{"formula": "rhombohedral Ti₂AlC", "sg": "#160", "case": "with the lattice vectors of Ti₂GaC", "xc": "r2SCAN", "density of states within about 0.2 eV of the Fermi level [states/eV per atom]": 0.309, "mean Fermi velocity [10⁵ m/s]": 4.575}
{"formula": "cubic YbPt", "sg": "#221", "case": "-1.2% (111) biaxial strain", "xc": "MGGAC", "density of states within about 0.2 eV of the Fermi level [states/eV per atom]": 0.283, "mean Fermi velocity [10⁵ m/s]": 3.464}
{"formula": "tetragonal ZrPt₄Au₄", "sg": "#139", "case": "+1.5% shear, axes [100] and [001]", "xc": "PBEsol", "density of states within about 0.2 eV of the Fermi level [states/eV per atom]": 0.279, "energy relative to the unstrained cell [meV/atom]": 0.901, "shear stress [GPa]": 1.155}
{"formula": "Ti3VS6", "sg": "R-3", "xc": "mBEEF", "density of states within about 0.2 eV of the Fermi level [states/eV per atom]": 0.448, "spin polarisation near the Fermi level [%]": -6.39, "largest spin moment on one atom [μB]": 2.092}
{"formula": "Pt2CuAl", "sg": "P2/m", "case": "-2% uniaxial strain along [001]", "xc": "r2SCAN", "density of states within about 0.2 eV of the Fermi level [states/eV per atom]": 0.448, "mean Fermi velocity [10⁵ m/s]": 5.341, "energy relative to the unstrained cell [meV/atom]": 1.679, "uniaxial stress, positive in tension [GPa]": -1.093}
{"formula": "Zr3TiC2Sn2", "sg": "P3m1", "case": "+3.6% uniaxial strain along [11-20], other dimensions held", "xc": "HSE06", "density of states within about 0.2 eV of the Fermi level [states/eV per atom]": 0.330, "energy relative to the unstrained cell [meV/atom]": 17.61, "uniaxial stress, positive in tension [GPa]": 8.865}
{"formula": "Y5N", "sg": "R-3m", "case": "-2.25% uniaxial strain along [1-100]", "xc": "HSE06", "density of states within about 0.2 eV of the Fermi level [states/eV per atom]": 0.823, "energy relative to the unstrained cell [meV/atom]": 4.122, "uniaxial stress, positive in tension [GPa]": -2.151}
{"formula": "hexagonal Mg₄Pt₂GaSn", "sg": "#187", "xc": "r2SCAN", "density of states within about 0.2 eV of the Fermi level [states/eV per atom]": 0.164}
{"formula": "rhombohedral Hf₂InN", "sg": "#166", "case": "ε_[11-20] = +2%, uniaxial", "xc": "PBEsol", "density of states within about 0.2 eV of the Fermi level [states/eV per atom]": 0.408, "mean Fermi velocity [10⁵ m/s]": 4.356, "energy relative to the unstrained cell [meV/atom]": 4.476, "uniaxial stress, positive in tension [GPa]": 4.055}
{"formula": "VMnAl2", "sg": "P4/mmm", "xc": "HSE06", "density of states within about 0.2 eV of the Fermi level [states/eV per atom]": 0.356, "spin polarisation near the Fermi level [%]": -44.78, "largest spin moment on one atom [μB]": 3.779}
{"formula": "tetragonal TaPd", "sg": "#129", "xc": "r2SCAN", "density of states within about 0.2 eV of the Fermi level [states/eV per atom]": 0.501, "mean Fermi velocity [10⁵ m/s]": 4.790}
{"formula": "CaAg6Ge2", "sg": "P4/mmm", "xc": "HSE12s", "density of states within about 0.2 eV of the Fermi level [states/eV per atom]": 0.238}
{"formula": "monoclinic Sn₂Cd₃STe₄", "sg": "#12", "case": "with the lattice vectors of Sn₂Ge₃STe₄", "xc": "PBEsol", "density of states within about 0.2 eV of the Fermi level [states/eV per atom]": 0.237}
{"formula": "hexagonal Y₃Co₂Zn₄", "sg": "#174", "xc": "HSE06", "density of states within about 0.2 eV of the Fermi level [states/eV per atom]": 0.571}
{"formula": "orthorhombic MoPSb", "sg": "#36", "case": "-2.4% (100) biaxial strain", "xc": "revTPSS", "density of states within about 0.2 eV of the Fermi level [states/eV per atom]": 0.244}
{"formula": "monoclinic CoAu₆In₂", "sg": "#12", "xc": "r2SCAN", "density of states within about 0.2 eV of the Fermi level [states/eV per atom]": 0.294, "spin polarisation near the Fermi level [%]": -6.72, "largest spin moment on one atom [μB]": 1.937}
{"formula": "tetragonal Mo₂B", "sg": "#140", "xc": "vdW-DF3-opt1", "density of states within about 0.2 eV of the Fermi level [states/eV per atom]": 0.712}
{"formula": "monoclinic AgCu₄NiSn₂", "sg": "#6", "case": "(010) biaxial strain, ε∥ = +2%, ε⊥ = 0", "xc": "PBEsol", "density of states within about 0.2 eV of the Fermi level [states/eV per atom]": 0.401, "energy relative to the unstrained cell [meV/atom]": 8.535, "mean in-plane stress, positive in tension [GPa]": 4.738}
{"formula": "orthorhombic TaSe₂", "sg": "#42", "case": "+2% (010) biaxial strain", "xc": "optB88-vdW", "density of states within about 0.2 eV of the Fermi level [states/eV per atom]": 0.893, "mean Fermi velocity [10⁵ m/s]": 2.359, "energy relative to the unstrained cell [meV/atom]": 11.38, "mean in-plane stress, positive in tension [GPa]": 3.742}
{"formula": "orthorhombic TaRh₂B₄", "sg": "#71", "xc": "HSE06", "density of states within about 0.2 eV of the Fermi level [states/eV per atom]": 0.170, "shear modulus (Hill average) [GPa]": 182.9, "Young's modulus (Hill average) [GPa]": 462.8, "Poisson's ratio (Hill average)": 0.265, "longitudinal speed of sound in a polycrystal [km/s]": 7.244, "transverse speed of sound in a polycrystal [km/s]": 4.096}
{"formula": "Hf3FeIr2", "sg": "P4/mmm", "case": "+1.2% biaxial strain in the (001) plane", "xc": "PBEsol", "remark": "doubtful", "density of states within about 0.2 eV of the Fermi level [states/eV per atom]": 0.643}
{"formula": "tetragonal Zr₂HgSn", "sg": "#123", "xc": "LDA", "density of states within about 0.2 eV of the Fermi level [states/eV per atom]": 0.755, "mean Fermi velocity [10⁵ m/s]": 4.095}
{"formula": "BaCu2P2", "sg": "P4/nmm", "case": "+3% biaxial strain in the (001) plane, other dimensions held", "xc": "PBEsol", "density of states within about 0.2 eV of the Fermi level [states/eV per atom]": 0.407, "mean in-plane stress, positive in tension [GPa]": 5.458}
{"formula": "orthorhombic SnAl₂GeP₄", "sg": "#42", "xc": "PBEsol", "density of states within about 0.2 eV of the Fermi level [states/eV per atom]": 0.145}